Pt2Si [I4/mmm], +3% biaxial strain in the (001) plane by DFT-PBEsol → perpendicular strain ε_⊥ along the (001) normal -6.029 %
PbFCl-type lanthanum sulfofluoride, +1.5% biaxial strain in the (001) plane by DFT-PBEsol → perpendicular strain ε_⊥ along the (001) normal -1.568 %
Al2InN3 [I-4m2], -1.5% biaxial strain in the (001) plane by DFT-PBEsol → perpendicular strain ε_⊥ along the (001) normal 1.810 %
BeSO4 [I-4], +1.2% biaxial strain in the (001) plane by DFT-PBEsol → perpendicular strain ε_⊥ along the (001) normal -0.660 %
zinc-blende ZnS [F-43m], +1.5% biaxial strain in the (001) plane by DFT-PBEsol (remark: doubtful) → perpendicular strain ε_⊥ along the (001) normal -1.868 %
HfSiC2 [P-4m2], +2% biaxial strain in the (001) plane by DFT (r2SCAN) → perpendicular strain ε_⊥ along the (001) normal -1.792 %
rutile SnO2 [P42/mnm], -1% biaxial strain in the (001) plane by DFT-PBEsol → perpendicular strain ε_⊥ along the (001) normal 0.746 %
CuAu-ordered GaP0.5As0.5, +2.25% biaxial strain in the (001) plane by DFT-PBEsol → perpendicular strain ε_⊥ along the (001) normal -2.097 %
ZnCa2N2 [I4/mmm], -0.8% biaxial strain in the (001) plane by DFT-PBEsol → perpendicular strain ε_⊥ along the (001) normal 0.304 %
Sc3AlN4 [I4/mmm], -1% biaxial strain in the (001) plane by DFT-PBEsol → perpendicular strain ε_⊥ along the (001) normal 0.601 %
Al2AsSb [P-4m2], +1.5% biaxial strain in the (001) plane by DFT-PBEsol → perpendicular strain ε_⊥ along the (001) normal -1.527 %
ordered Si0.5Ge0.25Sn0.25 [P-4m2], -0.5% biaxial strain in the (001) plane by DFT (r2SCAN) → perpendicular strain ε_⊥ along the (001) normal 0.366 %